crystal & symmetry & functional & remark & mixing energy relative to CaTiO$_{3}$ and MgTiO$_{3}$ in the Pnma structure [meV/atom] \\
\hline
CaMg$_{3}$Ti$_{4}$O$_{12}$ (calcium magnesium titanium oxide) & Pm, #6 & BEEF-vdW & doubtful: the cell and its end members may not have kept one structure & 12.51 \\
CaMgTi$_{2}$O$_{6}$ (calcium magnesium titanium oxide) & Pmn2$_{1}$, #31 & rSCAN & doubtful: it includes the strain energy of another functional's geometry & 24.18 \\